First-principles data

aqueous conversion of [VCl(H2O)5]²⁺ (octahedral, triplet) to [VCl(H2O)6]²⁺ (capped trigonal prismatic, triplet), water in the balanced reaction taken as liquid
functional: PBE0-D3(BJ)/SMD//B3LYP-D4 with no outer waters
remark: not checked against measurements
ΔG° at 25 °C: 44.5 kJ/mol

aqueous conversion of [Ce(HPO4)(H2O)8]⁺ (tricapped trigonal prismatic, doublet, ligand bound by 1 phosphoryl O, protonated at phosphoryl O) to [Ce(HPO4)(H2O)7]⁺ (dodecahedral, doublet, ligand bound by 1 phosphoryl O, protonated at phosphoryl O), balanced by liquid water; ligand, in any protonation state: phosphate
functional: r2SCAN-D4/SMD//B3LYP-D4 with no outer waters
remark: not checked against measurements; Ce's f orbital was held fixed, which can move it by several kJ/mol
ΔG° at 25 °C: -0.5 kJ/mol

aqueous conversion of [NbO(O2)(OH)(H2O)3] (distorted pentagonal bipyramidal, singlet, ligand bound by 2 O) to [Nb(O2)(OH)3(H2O)2] (pentagonal bipyramidal, singlet, ligand bound by 2 O), balanced by liquid water; ligand, in any protonation state: peroxide
functional: PBE0-D3(BJ)/SMD//B3LYP-D4 with no outer waters
remark: not checked against measurements
ΔG° at 25 °C: -13.0 kJ/mol

the aqueous conversion of [Cu(NO3)(OH)(H2O)3] (square pyramidal, doublet, ligand bound by 1 O) to [Cu(NO3)(OH)(H2O)4] (octahedral, doublet, ligand bound by 1 O), balanced by liquid water; ligand, in any protonation state: nitrate
functional: PBE0-D3(BJ)/SMD//B3LYP-D4 with no outer waters
remark: not checked against measurements
ΔG° at 25 °C: 11.3 kJ/mol

aqueous conversion of [ZnF(OH)(H2O)3] (trigonal bipyramidal, singlet) to [ZnF(OH)(H2O)4] (octahedral, singlet), water in the balanced reaction taken as liquid
functional: ωB97M-V/SMD//B3LYP-D4 with no outer waters
remark: not checked against measurements
ΔG° at 25 °C: 12.6 kJ/mol

aqueous conversion of [Hf(NH2O)(OH)(H2O)5]²⁺ (distorted dodecahedral, singlet, ligand bound by 1 O on N and 1 amine N) to [Hf(NH2OH)(OH)2(H2O)3]²⁺ (octahedral, singlet, ligand bound by 1 O on N, protonated at amine N), balanced by liquid water; ligand, in any protonation state: hydroxylamine
functional: PBE0-D3(BJ)/SMD//B3LYP-D4 with no outer waters
remark: not checked against measurements
ΔG° at 25 °C: -10.0 kJ/mol

the aqueous conversion of [CoF5(OH)]³⁻ (octahedral, quintet) to [CoF5(OH)]³⁻ (octahedral, singlet)
functional: ωB97M-V/SMD//B3LYP-D4 with no outer waters
remark: not checked against measurements; a species may have a lower form
ΔG° at 25 °C: 1.2 kJ/mol

aqueous conversion of [Co(SO4)(OH)(H2O)4]⁻ (octahedral, quartet, ligand bound by 1 sulfuryl O) to [Co(SO4)(OH)(H2O)2]⁻ (tetrahedral, quartet, ligand bound by 1 sulfuryl O), balanced by liquid water; ligand, in any protonation state: sulfate
functional: LC-ωPBE-D3(BJ)/SMD//B3LYP-D4 with no outer waters
remark: not checked against measurements
ΔG° at 25 °C: -6.9 kJ/mol

aqueous conversion of [In(H2PO2)(H2O)5]²⁺ (octahedral, singlet, ligand bound by 1 O) to [In(H2PO2)(H2O)6]²⁺ (pentagonal bipyramidal, singlet, ligand bound by 1 O), balanced by liquid water; ligand, in any protonation state: hypophosphite
functional: r2SCAN-D4/SMD//B3LYP-D4 with no outer waters
remark: not checked against measurements
ΔG° at 25 °C: 19.1 kJ/mol

aqueous conversion of [Ba(NH3)(OH)(H2O)6]⁺ (distorted square antiprismatic, singlet) to [Ba(NH3)(OH)(H2O)5]⁺ (capped octahedral, singlet), water in the balanced reaction taken as liquid
functional: LC-ωPBE-D3(BJ)/SMD//B3LYP-D4 with no outer waters
remark: not checked against measurements
ΔG° at 25 °C: 8.8 kJ/mol

aqueous conversion of [InF3(H2O)4] (pentagonal bipyramidal, singlet) to [InF3(H2O)3] (octahedral, singlet), water in the balanced reaction taken as liquid
functional: LC-ωPBE-D3(BJ)/SMD//B3LYP-D4 with no outer waters
remark: not checked against measurements
ΔG° at 25 °C: -27.9 kJ/mol

aqueous conversion of [Co(OH)2(H2O)4]⁺ (octahedral, singlet) to [Co(OH)2(H2O)4]⁺ (octahedral, quintet)
functional: LC-ωPBE-D3(BJ)/SMD//B3LYP-D4 with no outer waters
remark: not checked against measurements
ΔG° at 25 °C: 5.7 kJ/mol

aqueous conversion of [Zn(C2H3O3)(H2O)4]⁺ (octahedral, singlet, ligand bound by 1 alcohol OH and 1 carboxyl O, protonated at coordinated alcohol O) to [Zn(C2H3O3)(H2O)3]⁺ (trigonal bipyramidal, singlet, ligand bound by 1 alcohol OH and 1 carboxyl O, protonated at coordinated alcohol O), balanced by liquid water; ligand, in any protonation state: glycolate
functional: r2SCAN-D4/SMD//B3LYP-D4 with no outer waters
remark: not checked against measurements
ΔG° at 25 °C: 8.8 kJ/mol

aqueous conversion of [Co(OH)3(H2O)3] (octahedral, singlet) to [Co(OH)3(H2O)2] (trigonal bipyramidal, quintet), water in the balanced reaction taken as liquid
functional: ωB97M-V/SMD//B3LYP-D4 with no outer waters
remark: not checked against measurements
ΔG° at 25 °C: -3.0 kJ/mol

aqueous conversion of [B(C6H5O2)(OH)2] (trigonal planar, singlet, ligand bound by 1 phenolic O, protonated at phenolic O) to [B(C6H4O2)(OH)] (trigonal planar, singlet, ligand bound by 2 phenolic O), balanced by liquid water; ligand, in any protonation state: catecholate
functional: r2SCAN-D4/SMD//B3LYP-D4 with no outer waters
remark: not checked against measurements
ΔG° at 25 °C: -0.1 kJ/mol

aqueous conversion of [In(C10H12N2O8)(H2O)2]⁻ (dodecahedral, singlet, ligand bound by 2 amine N and 4 carboxyl O) to [In(C10H12N2O8)(H2O)]⁻ (pentagonal bipyramidal, singlet, ligand bound by 2 amine N and 4 carboxyl O), balanced by liquid water; ligand, in any protonation state: ethylenediaminetetraacetate
functional: LC-ωPBE-D3(BJ)/SMD//B3LYP-D4 with no outer waters
remark: not checked against measurements
ΔG° at 25 °C: -25.2 kJ/mol